First-principles data

We ran r2SCAN on an O atom (bonded to 2 In and 2 Zn; to 2 In and 1 Zn without the defect; 3.70 Å from the defect) at interstitial H (charge +1; as a hydroxyl; nearest metals Ga at 2.3 Å, Zn at 2.3 Å, Zn at 2.7 Å, Ga at 2.8 Å and In at 3.0 Å) in amorphous InGaZnO4 of low density (5.53 g/cm³) (remark: not checked against measurements; a learned potential made the glass; without the cell's charged background, about 0.2 eV higher per unit of positive charge; with the core hole its sign may differ) and found that its O 1s binding energy shift without final-state effects, relative to the O average in the defect-free film is 0.65 eV and its initial-state chemical shift of the O 1s XPS binding energy from the same atom's defect-free value is 1.06 eV. When an O atom (bonded to 1 Ga and 2 Zn; 3.83 Å from the defect) at an O vacancy (charge +2; the missing O was bonded to 2 Ga and 2 Zn; nearest metals Ga at 2.2 Å, Zn at 2.4 Å, Ga at 2.4 Å, Zn at 2.7 Å and Zn at 2.8 Å) in gallium zinc oxide (amorphous, 2 Ga per 1 Zn) is calculated with r2SCAN (remark: not checked against measurements; a learned potential made the glass; without the cell's charged background, about 0.2 eV higher per unit of positive charge; with the core hole its sign may differ), the O 1s binding energy shift without final-state effects, relative to the O average in the defect-free film is -0.07 eV and the initial-state chemical shift of the O 1s XPS binding energy from the same atom's defect-free value is 0.27 eV. We ran r2SCAN on an O atom (bonded to 3 Ga; 2.89 Å from the defect) at interstitial H (charge -1; as a hydroxyl; nearest metals Ga at 2.4 Å, Ga at 2.4 Å, Ga at 2.9 Å, Ga at 3.3 Å and Ga at 3.4 Å) in amorphous Ga2O3 (remark: not checked against measurements; a learned potential made the glass; metals trap two of the electrons; includes a lasting rearrangement of the glass; without the cell's charged background, about 0.2 eV higher per unit of positive charge; with the core hole its sign may differ) and found that its O 1s binding energy shift without final-state effects, relative to the O average in the defect-free film is -0.04 eV and its initial-state chemical shift of the O 1s XPS binding energy from the same atom's defect-free value is 0.02 eV. When an O atom (bonded to 2 Ga and 1 Zn; 3.62 Å from the defect) at an O vacancy (charge 0; the missing O was bonded to 3 Ga; nearest metals Ga at 1.6 Å, Ga at 1.7 Å, Ga at 2.4 Å, Zn at 3.0 Å and Zn at 3.4 Å) in gallium zinc oxide (amorphous, 1 Ga per 1 Zn) is calculated with r2SCAN (remark: not checked against measurements; a learned potential made the glass; with the core hole its sign may differ), the O 1s binding energy shift without final-state effects, relative to the O average in the defect-free film is -0.49 eV and the initial-state chemical shift of the O 1s XPS binding energy from the same atom's defect-free value is 0.04 eV. When an O atom (neighbours Ga at 1.89 Å (which has 4 O), Ga at 1.94 Å (4 O), Ga at 2.00 Å (6 O), Zn at 2.26 Å (5 O)) in a-In–Ga–Zn–O with cation ratio In:Ga:Zn = 1:4:1 (melt-quench model no. 8, without defects) is calculated with r2SCAN (remark: not checked against measurements; a learned potential made the glass), the O 1s binding energy shift without final-state effects, relative to the O average in the defect-free film is 0.24 eV. We ran r2SCAN on an O atom (bonded to 3 In and 1 Zn; to 3 In without the defect; 3.66 Å from the defect) at interstitial H (charge -1; as H on metal; nearest metals In at 1.9 Å, In at 2.0 Å, Zn at 2.7 Å, Ga at 2.9 Å and In at 3.4 Å) in a-In–Ga–Zn–O with cation ratio In:Ga:Zn = 3:1:1 (remark: not checked against measurements; a learned potential made the glass; usually not the lowest form at this charge; without the cell's charged background, about 0.2 eV higher per unit of positive charge; with the core hole its sign may differ) and found that its O 1s binding energy shift without final-state effects, relative to the O average in the defect-free film is -0.66 eV and its initial-state chemical shift of the O 1s XPS binding energy from the same atom's defect-free value is -0.01 eV. We ran r2SCAN on an O atom (bonded to 2 In and 1 Ga; 2.52 Å from the defect) at an O vacancy holding one H (charge -1; as H on metal; the missing O was bonded to 1 In and 2 Ga; nearest metals Ga at 1.6 Å, Ga at 1.6 Å, In at 2.3 Å, In at 3.4 Å and Ga at 3.6 Å) in indium gallium oxide (amorphous, 1 In per 1 Ga) (remark: not checked against measurements; a learned potential made the glass; metals trap two of the electrons, and in HSE06 such forms are almost never as stable as charge +1; without the cell's charged background, about 0.2 eV higher per unit of positive charge; with the core hole its sign may differ) and found that its O 1s binding energy shift without final-state effects, relative to the O average in the defect-free film is -0.40 eV and its initial-state chemical shift of the O 1s XPS binding energy from the same atom's defect-free value is -0.25 eV. When an O atom (bonded to 3 Ga; 2.50 Å from the defect) at an O vacancy (charge +2; the missing O was bonded to 1 In and 2 Ga; nearest metals Ga at 1.7 Å, Ga at 2.0 Å, In at 2.5 Å, Ga at 3.0 Å and Ga at 3.0 Å) in indium gallium oxide (amorphous, 1 In per 2 Ga) is calculated with r2SCAN (remark: not checked against measurements; a learned potential made the glass; without the cell's charged background, about 0.2 eV higher per unit of positive charge; with the core hole its sign may differ), the O 1s binding energy shift without final-state effects, relative to the O average in the defect-free film is 1.20 eV and the initial-state chemical shift of the O 1s XPS binding energy from the same atom's defect-free value is 0.45 eV. When an O atom (bonded to 3 In; 3.27 Å from the defect) at an O vacancy (charge +2; the missing O was bonded to 3 In and 1 Ga; nearest metals In at 2.4 Å, Ga at 2.5 Å, In at 2.5 Å, In at 2.6 Å and Ga at 3.3 Å) in indium gallium oxide (amorphous, 2 In per 1 Ga) is calculated with r2SCAN (remark: not checked against measurements; a learned potential made the glass; includes a lasting rearrangement of the glass; without the cell's charged background, about 0.2 eV higher per unit of positive charge; with the core hole its sign may differ), the O 1s binding energy shift without final-state effects, relative to the O average in the defect-free film is 0.20 eV and the initial-state chemical shift of the O 1s XPS binding energy from the same atom's defect-free value is 0.11 eV. When an O atom (bonded to 4 Zn; 3.46 Å from the defect) at an O vacancy holding one H (charge -1; as H on metal; the missing O was bonded to 1 In and 3 Zn; nearest metals Zn at 1.9 Å, Zn at 2.1 Å, Zn at 2.1 Å, In at 2.2 Å and Zn at 3.1 Å) in indium zinc oxide (amorphous, 1 In per 3 Zn) is calculated with r2SCAN (remark: not checked against measurements; a learned potential made the glass; it may ionize in a larger cell; metals trap two of the electrons, and in HSE06 such forms are almost never as stable as charge +1; without the cell's charged background, about 0.2 eV higher per unit of positive charge; with the core hole its sign may differ), the O 1s binding energy shift without final-state effects, relative to the O average in the defect-free film is 0.31 eV and the initial-state chemical shift of the O 1s XPS binding energy from the same atom's defect-free value is 0.09 eV. When an O atom (bonded to 3 Ga; 2.67 Å from the defect) at interstitial H (charge -1; as a hydroxyl; nearest metals Ga at 2.4 Å, Ga at 2.5 Å, Ga at 2.8 Å, Ga at 3.0 Å and Ga at 3.2 Å) in amorphous Ga-Zn oxide (Ga:Zn = 5:1) is calculated with r2SCAN (remark: not checked against measurements; a learned potential made the glass; metals trap two of the electrons; includes a lasting rearrangement of the glass; without the cell's charged background, about 0.2 eV higher per unit of positive charge; with the core hole its sign may differ), the O 1s binding energy shift without final-state effects, relative to the O average in the defect-free film is -0.61 eV and the initial-state chemical shift of the O 1s XPS binding energy from the same atom's defect-free value is 0.00 eV. When an O atom (bonded to 2 In and 2 Zn; 3.79 Å from the defect) at interstitial H (charge -1; as a hydroxyl; nearest metals Ga at 2.5 Å, Zn at 2.6 Å, Zn at 2.6 Å, Zn at 2.9 Å and Ga at 2.9 Å) in a-In–Ga–Zn–O with cation ratio In:Ga:Zn = 1:1:4 is calculated with r2SCAN (remark: not checked against measurements; a learned potential made the glass; it may ionize in a larger cell; metals trap two of the electrons, and in HSE06 such forms are almost never as stable as charge +1; without the cell's charged background, about 0.2 eV higher per unit of positive charge; with the core hole its sign may differ), the O 1s binding energy shift without final-state effects, relative to the O average in the defect-free film is 0.13 eV and the initial-state chemical shift of the O 1s XPS binding energy from the same atom's defect-free value is 0.02 eV. We ran r2SCAN on an O atom (bonded to 3 Ga; 3.63 Å from the defect) at an O vacancy holding one H (charge -1; as H on metal; the missing O was bonded to 1 In, 1 Ga and 2 Zn; nearest metals Zn at 1.6 Å, Zn at 1.8 Å, Ga at 2.2 Å, In at 2.3 Å and Zn at 2.6 Å) in a-In–Ga–Zn–O with cation ratio In:Ga:Zn = 1:3:6 (remark: not checked against measurements; a learned potential made the glass; it may ionize in a larger cell; metals trap two of the electrons, and in HSE06 such forms are almost never as stable as charge +1; without the cell's charged background, about 0.2 eV higher per unit of positive charge; with the core hole its sign may differ) and found that its O 1s binding energy shift without final-state effects, relative to the O average in the defect-free film is -0.07 eV and its initial-state chemical shift of the O 1s XPS binding energy from the same atom's defect-free value is -0.31 eV. When an O atom (bonded to 1 In and 2 Ga; to 2 In and 2 Ga without the defect; 1.53 Å from the defect) at interstitial H (charge -1; as a hydroxyl; nearest metals Ga at 2.3 Å, In at 2.3 Å, In at 2.6 Å, In at 2.9 Å and Ga at 2.9 Å) in a-In–Ga–Zn–O with cation ratio In:Ga:Zn = 3:2:1 is calculated with r2SCAN (remark: not checked against measurements; a learned potential made the glass; it may ionize in a larger cell; metals trap two of the electrons, and in HSE06 such forms are almost never as stable as charge +1; without the cell's charged background, about 0.2 eV higher per unit of positive charge; with the core hole its sign may differ), the O 1s binding energy shift without final-state effects, relative to the O average in the defect-free film is 0.00 eV and the initial-state chemical shift of the O 1s XPS binding energy from the same atom's defect-free value is -0.34 eV. When an O atom (bonded to 3 In and 1 Zn; 3.29 Å from the defect) at interstitial H (charge +1; as a hydroxyl; nearest metals Zn at 2.5 Å, Zn at 2.6 Å, Zn at 2.6 Å, Zn at 2.7 Å and Zn at 2.9 Å) in indium zinc oxide (amorphous, 1 In per 2 Zn) is calculated with r2SCAN (remark: not checked against measurements; a learned potential made the glass; without the cell's charged background, about 0.2 eV higher per unit of positive charge; with the core hole its sign may differ), the O 1s binding energy shift without final-state effects, relative to the O average in the defect-free film is -0.13 eV and the initial-state chemical shift of the O 1s XPS binding energy from the same atom's defect-free value is 0.03 eV. We ran r2SCAN on an O atom (bonded to 1 In, 1 Ga and 2 Zn; 3.07 Å from the defect) at an O vacancy (charge 0; the missing O was bonded to 2 Ga and 1 Zn; nearest metals Ga at 1.6 Å, Ga at 1.7 Å, Zn at 2.7 Å, Ga at 3.4 Å and Zn at 3.5 Å) in a-In–Ga–Zn–O with cation ratio In:Ga:Zn = 2:3:1 (remark: not checked against measurements; a learned potential made the glass; with the core hole its sign may differ) and found that its O 1s binding energy shift without final-state effects, relative to the O average in the defect-free film is 0.63 eV and its initial-state chemical shift of the O 1s XPS binding energy from the same atom's defect-free value is 0.11 eV. When an O atom (bonded to 3 In and 1 Zn; 3.70 Å from the defect) at interstitial H (charge -1; as a hydroxyl; nearest metals In at 2.4 Å, In at 2.5 Å, In at 2.6 Å, Zn at 2.6 Å and In at 2.9 Å) in indium zinc oxide (amorphous, 2 In per 1 Zn) is calculated with r2SCAN (remark: not checked against measurements; a learned potential made the glass; the structure isn't a minimum in HSE06; it may ionize in a larger cell; metals trap two of the electrons, and in HSE06 such forms are almost never as stable as charge +1; includes a lasting rearrangement of the glass; without the cell's charged background, about 0.2 eV higher per unit of positive charge; with the core hole its sign may differ), the O 1s binding energy shift without final-state effects, relative to the O average in the defect-free film is -0.18 eV and the initial-state chemical shift of the O 1s XPS binding energy from the same atom's defect-free value is 0.09 eV. When an O atom (bonded to 2 In and 1 Ga; 2.80 Å from the defect) at an O vacancy (charge +2; the missing O was bonded to 2 In and 2 Ga; nearest metals Ga at 1.7 Å, Ga at 2.2 Å, In at 2.5 Å, In at 2.9 Å and Ga at 3.1 Å) in indium gallium oxide (amorphous, 1 In per 5 Ga) is calculated with r2SCAN (remark: not checked against measurements; a learned potential made the glass; includes a lasting rearrangement of the glass; without the cell's charged background, about 0.2 eV higher per unit of positive charge; with the core hole its sign may differ), the O 1s binding energy shift without final-state effects, relative to the O average in the defect-free film is -0.52 eV and the initial-state chemical shift of the O 1s XPS binding energy from the same atom's defect-free value is 0.13 eV. When an O atom (neighbours Zn at 1.88 Å (which has 3 O), Zn at 1.98 Å (4 O), Zn at 2.07 Å (4 O), In at 2.17 Å (6 O); 3.48 Å from the defect) at an O vacancy with one H 4.3 Å away (charge -1; as H on metal; the missing O was bonded to 2 In and 2 Zn; the metals nearest to the vacant site are In at 1.7 Å, Zn at 1.9 Å, Zn at 2.0 Å, Zn at 2.6 Å and Zn at 3.3 Å) in amorphous In-Ga-Zn oxide (In:Ga:Zn = 1:1:2) is calculated with r2SCAN (remark: not checked against measurements; a learned potential made the glass; it may ionize in a larger cell; metals trap two of the electrons, and in HSE06 such forms are almost never as stable as charge +1; includes a lasting rearrangement of the glass; without the cell's charged background, about 0.2 eV higher per unit of positive charge; with the core hole its sign may differ), the O 1s binding energy shift without final-state effects, relative to the O average in the defect-free film is 0.23 eV and the initial-state chemical shift of the O 1s XPS binding energy from the same atom's defect-free value is 0.90 eV. We ran r2SCAN on an O atom (bonded to 2 In and 1 Ga; 2.51 Å from the defect) at an O vacancy holding one H (charge -1; as H on metal; the missing O was bonded to 1 In, 1 Ga and 1 Zn; nearest metals Ga at 1.5 Å, In at 1.9 Å, Zn at 2.4 Å, Ga at 3.4 Å and Ga at 3.6 Å) in amorphous In-Ga-Zn oxide (In:Ga:Zn = 2:1:1) (remark: not checked against measurements; a learned potential made the glass; it may ionize in a larger cell; metals trap two of the electrons, and in HSE06 such forms are almost never as stable as charge +1; without the cell's charged background, about 0.2 eV higher per unit of positive charge; with the core hole its sign may differ) and found that its O 1s binding energy shift without final-state effects, relative to the O average in the defect-free film is -0.06 eV and its initial-state chemical shift of the O 1s XPS binding energy from the same atom's defect-free value is -0.15 eV. We ran r2SCAN on an O atom (bonded to 1 Ga and 3 Zn; 2.98 Å from the defect) at interstitial H (charge +1; as a hydroxyl; nearest metals Zn at 2.3 Å, Zn at 2.3 Å, Zn at 2.5 Å, Zn at 2.6 Å and Zn at 2.6 Å) in amorphous Ga-Zn oxide (Ga:Zn = 1:5) (remark: not checked against measurements; a learned potential made the glass; without the cell's charged background, about 0.2 eV higher per unit of positive charge; with the core hole its sign may differ) and found that its O 1s binding energy shift without final-state effects, relative to the O average in the defect-free film is 0.68 eV and its initial-state chemical shift of the O 1s XPS binding energy from the same atom's defect-free value is 0.04 eV. We ran r2SCAN on an O atom (bonded to 2 Ga and 1 Zn; 2.93 Å from the defect) at an O vacancy holding one H (charge -1; as H on metal; the missing O was bonded to 2 Ga and 1 Zn; nearest metals Ga at 1.5 Å, Ga at 1.6 Å, Zn at 2.0 Å, Ga at 3.5 Å and Zn at 3.5 Å) in a-In–Ga–Zn–O with cation ratio In:Ga:Zn = 1:3:2 (remark: not checked against measurements; a learned potential made the glass; metals trap two of the electrons, and in HSE06 such forms are almost never as stable as charge +1; without the cell's charged background, about 0.2 eV higher per unit of positive charge; with the core hole its sign may differ) and found that its O 1s binding energy shift without final-state effects, relative to the O average in the defect-free film is -0.26 eV and its initial-state chemical shift of the O 1s XPS binding energy from the same atom's defect-free value is -0.01 eV. When an O atom (bonded to 4 In; 2.74 Å from the defect) at an O vacancy with one H 3.5 Å away (charge -1; as H on metal; the missing O was bonded to 2 In and 1 Ga; the metals nearest to the vacant site are In at 1.7 Å, In at 1.8 Å, In at 2.1 Å, In at 3.0 Å and In at 3.6 Å) in a-In–Ga–Zn–O with cation ratio In:Ga:Zn = 4:1:1 is calculated with r2SCAN (remark: not checked against measurements; a learned potential made the glass; it may ionize in a larger cell; metals trap two of the electrons, and in HSE06 such forms are almost never as stable as charge +1; without the cell's charged background, about 0.2 eV higher per unit of positive charge; with the core hole its sign may differ), the O 1s binding energy shift without final-state effects, relative to the O average in the defect-free film is 0.29 eV and the initial-state chemical shift of the O 1s XPS binding energy from the same atom's defect-free value is -0.02 eV. We ran r2SCAN on an O atom (bonded to 3 In and 1 Zn; 2.59 Å from the defect) at interstitial H (charge -1; as H on metal; nearest metals In at 1.9 Å, In at 2.5 Å, In at 2.5 Å, Zn at 2.5 Å and Ga at 2.7 Å) in amorphous In-Ga-Zn oxide (In:Ga:Zn = 2:1:3) (remark: not checked against measurements; a learned potential made the glass; usually not the lowest form at this charge; without the cell's charged background, about 0.2 eV higher per unit of positive charge; with the core hole its sign may differ) and found that its O 1s binding energy shift without final-state effects, relative to the O average in the defect-free film is 0.14 eV and its initial-state chemical shift of the O 1s XPS binding energy from the same atom's defect-free value is -0.33 eV.